DFT results

| crystal | space group | case | method | remark | result |
|---|---|---|---|---|---|
| Ga2AlInAs3Sb | Cm | - | N12 | doubtful: the gap is so narrow that the bands may be crossed or inverted | computed Eg 0.13 eV |
| ZrSn2S5Se | Cm | sheet, 2 layers | HSE06+D3 | - | computed Eg 1.36 eV |
| ordered Ga1.5Al0.5NP | #160 | carbon dopant on a nitrogen site (C(N)) (next to 4 Ga), 25% C-doped | hybrid DFT (HSE06) | - | DOS within ~0.4 eV of EF 0.123 states/eV per atom |
| Sc2Ir3Sn2 | #160 | neutral iridium vacancy defect (Vac(Ir)) (site 3 of 3), 28 atoms/cell | MS2 | - | DOS within ~0.4 eV of EF 0.430 states/eV per atom |
| HfPtAl | #189 | palladium dopant on a platinum site (Pd(Pt)) (next to 3 Al and 6 Hf), substituted fraction x = 1/9 | DFT (r2SCAN) | doubtful: it includes the strain energy of another functional's geometry | substitution energy 0.99 eV |
| Al4B4N7P | #6 | silicon dopant on a boron site (Si(B)) (site 3 of 4), 25% Si-doped | r2SCAN-L | - | DOS within ~0.4 eV of EF 0.084 states/eV per atom |
| Cu4In | #15 | magnesium dopant on an indium site (Mg(In)), substituted fraction x = 1/6 | r2SCAN+D3(BJ)-ATM | doubtful: it includes the strain energy of another functional's geometry | substitution energy -0.12 eV |
| CuAu5Ag2In6Sn2 | #42 | - | SG4 | doubtful | DOS within ~0.4 eV of EF 0.325 states/eV per atom |
| Ir2CuO6 | #136 | - | PBEsol+DMFT | - | largest screened d-shell local moment in the paramagnetic phase 0.352 Bohr magnetons; instantaneous d-shell moment (maximum over sites) 0.918 Bohr magnetons; mass enhancement factor 1.300 |
| Hf4TiN4 | #87 | (001) face, 6.8 Å thick | DFT (r2SCAN) | - | DOS within ~0.2 eV of EF 0.385 states/eV per atom |
| Au5Ag4Al | #123 | mercury dopant on an aluminum site (Hg(Al)), substituted fraction x = 1/4 | DFT (PBEsol) | - | substitution energy 1.40 eV |
| UPS | #129 | (100) face, 5.6 Å thick | PBEsol+SOC | - | work function Φ 3.65 eV |
| HfAsP | P4/nmm | (100) surface, 7.2 Å film | hybrid DFT (HSE06) | doubtful | DOS within ~0.2 eV of EF 0.371 states/eV per atom |
| Co3Pd5 | #123 | - | SevenNet-0 (machine-learned potential) | - | bulk modulus K 166 GPa |
| CaBiO2I | #107 | (100) face, 6.0 Å thick | HISS+SOC | - | E_vac − E_VBM 4.76 eV |
| Au2Cu8Si | #12 | (100) face, 6.3 Å thick | SevenNet-l3i5 (machine-learned potential) | - | specific surface energy 1.24 J m⁻² |
| Sr2CN2F2 | #164 | (11-20) face, 10.0 Å thick | DFT (PBEsol) | - | specific surface energy 0.57 J m⁻² |
| SrYAuSe3 | #11 | (010) face, 4.1 Å thick | DFT (r2SCAN) | - | electron affinity χ 3.61 eV |
| Ta5W4Cu | #123 | (110) face, 9.1 Å thick | SOGGA | - | work function Φ 4.80 eV |
| CsScMnBr6 | #149 | (11-20) face, 6.8 Å thick | r2SCAN+rVV10 | - | largest local magnetic moment (spin contribution) 4.464 Bohr magnetons |
| Zr2TiVN4 | #160 | (11-20) face, 7.7 Å thick | HSE03 | - | DOS within ~0.2 eV of EF 0.391 states/eV per atom |
| Ag7Cu3 | #123 | - | hybrid DFT (HSE06) | doubtful: it includes the strain energy of another functional's geometry | E_f 0.03 eV atom⁻¹ |
| Hf3Co2Zn3 | #157 | iron dopant on a cobalt site (Fe(Co)), substituted fraction x = 1/6 | hybrid DFT (HSE06) | - | DOS within ~0.4 eV of EF 0.449 states/eV per atom |
| TiCoSi | #189 | magnesium dopant on a cobalt site (Mg(Co)), substituted fraction x = 1/9 | hybrid DFT (HSE06) | - | DOS within ~0.4 eV of EF 0.319 states/eV per atom |